Simulation summary

Reacted HCHO (turned into CH3O2 (with OH from the slab, on Si)) on α-quartz SiO2(0001) surface at a geminal hydroxyl coverage of 9.7 nm⁻² (0.70 nm⁻² coverage) was studied in r2SCAN on r2SCAN+rVV10 geometries (remark: other products may be lower), where its shift of the vacuum level by the adsorbate (relative to the adsorbate-free surface) equals -0.15 eV.
ZrO2:(Y,Ta) in the polar Pca2₁ phase, on 12.5% and 12.5% of cation sites respectively (unstressed, one Zr24Y4Ta4O64 SQS, uniform polarization inversion, SA-type oxygen displacement across the cation planes, Pbcm structure on the path) was studied in DFT (r2SCAN) (remark: not checked against measurements), where its switching barrier equals 135.7 meV per formula unit, its energy of the reversed state relative to the start, with the dopants left in place equals 0.1 meV per formula unit and its spontaneous polarization (half the charge switched along c) equals 69.0 μC/cm².
An O atom (of a hydroxyl; neighbours In at 2.07 Å (which has 5 O), In at 2.26 Å (7 O); H at 0.983 Å; 0.98 Å from the defect) at interstitial H (charge -1; as a hydroxyl; nearest metals In at 2.4 Å, In at 2.5 Å, In at 2.9 Å, Ga at 2.9 Å and Ga at 3.3 Å) in amorphous mixed oxide of indium, gallium and zinc in the atomic proportions 3:1:1 was studied in DFT (r2SCAN) (remark: such values missed their lab check; a learned potential made the glass; metals trap two of the electrons, and in HSE06 such forms are almost never as stable as charge +1), where its quadrupole coupling C_Q of ¹⁷O equals 6.35 MHz and its field-gradient asymmetry η equals 0.69.
the second intermediate in the aqueous cleavage of the Si-H bond of Si(OH)F2-H by OH⁻ (3 further explicit waters, etchant at 1 mol/L, associative path; at this point: with the bond broken and a new group on the center) was studied in ωB97M-V/SMD//B3LYP-D4, where its intrinsic atomic orbital charge on the central Si equals 2.05 e and its intrinsic atomic orbital charge on the leaving H equals -0.53 e.
Within optB88-vdW//r2SCAN+rVV10, the reaction [C4H10N]* + HfCp(NMe2)3 → NMe2* + [C4H10N]Hf(C5H5)(NMe2)2 (HfCp(NMe2)3 = (cyclopentadienyl)tris(dimethylamido)hafnium) at a full inhibitor layer of butylamine (bound by BuNH2 → C4H10N* + ½ H2; 6.1 per nm²), less one molecule per cell, on bare Cu(111) (1.48 nm² cell) (remark: not checked against measurements) is found to have a reaction energy (from the separated reactants to the adsorbed products) of -0.45 eV and a reaction energy (from the separated reactants to the separated products) of 0.83 eV.
Co/Si-terminated CoSi(100) with adsorbed CH3I was studied in RPBE//rev-vdW-DF2 (remark: the same calculation in rev-vdW-DF2 missed its lab check), where its adsorption energy (negative if bound) equals -0.37 eV and its formation energy (against CH4(g), HI(g) and H2(g)) equals 0.37 eV.
Within ωB97M-V//ωB97X-D3(BJ), the gas-phase dissociative electron attachment e⁻ + Si(NH2)(OMe) → Si(NH2)⁻ + OCH3 (remark: not checked against measurements; a ground state's spin is unsure) is found to have a thermochemical threshold energy at 0 K of 4.70 eV.
antipolar orthorhombic (Pbca) ZrO2 with Ti on 6.25% of the cation sites (clamped to the polar phase's (111) plane at -3% biaxial strain, in its own lowest orientation, one quasi-random Zr30Ti2O64 cell) was studied in DFT (LDA) (remark: not checked against measurements), where its energy relative to the polar Pca21 film equals -24.1 meV per formula unit.